crystal  space group  theory  remark  result  experiment
Mn2O3  C2/c  r2SCAN+U  -  ρ 5.05 g/cm^3  Mn2O3 (bixbyite, Tl2O3 type, Ia-3): density = 5.032 g/cm³ (298 K, X-ray density)
Zn2Ni2O5  Cmm2, orthorhombic  r2SCAN+U  the magnetic order is undecided  total magnetic moment per atom 0.18 Bohr magnetons per atom  -
La3Ag3Al2  P21/m  DFT-r2SCAN  -  formation energy from the elements -0.38 eV/atom  -
Be4NiO5  Pca21, orthorhombic  r2SCAN+U  -  formation energy from the elements -2.65 eV/atom  -